Within LDA on r2SCAN+rVV10 geometries, a ferroelectric Pca2_1 Hf0.5Zr0.5O2(001) film sandwiched between W(110) electrodes under short-circuit conditions (8 cation layers thick, ordered alloy under +2% biaxial strain, bcc W strained to match the film, abrupt interfaces, single domain, polarization relative to cubic fluorite) (remark: the same calculation in HSE06 missed its lab check) is found to have an n-type Schottky barrier with polarisation pointing away from the interface of 1.24 eV, a conduction-band offset from the electrode Fermi level (P toward the interface) of 1.54 eV, an EF − EV at the interface that the polarisation points away from of 2.71 eV and a p-type SBH (polarization into the interface) of 2.40 eV.
Within PBE0-D3(BJ), the gas-phase reaction La(SH)3 → La(SH)2 + SH is found to have a reactant La-S distance to the leaving group of 2.685 Å, a summed Wiberg-Mayer bond order to the departing ligand of 1.07, a k_rel (relaxed force constant) of the bond undergoing dissociation of 134 N/m, a Σq_Bader over the atoms of the leaving ligand, reactant state of -0.65 e and an unrelaxed electronic dissociation energy of 400 kJ/mol.
3-atom W cluster on α-SiO2(101) (cristobalite) with a surface F density of 4.9 nm⁻² was studied in r2SCAN+rVV10 (remark: this method missed its lab check; reactions weren't searched for, so a lower one may exist), where its energy of the configuration with broken surface bonds relative to the lowest-energy intact one equals -1.82 eV.
Within ωB97M-V//ωB97X-D3(BJ), the gas-phase dissociation AlMe(hfac)⁺ → AlMe + hfac⁺ (rearranged) (hfac: hexafluoroacetylacetonato) (remark: not checked against measurements) is found to have an energy change on dissociation at 0 K of 8.27 eV.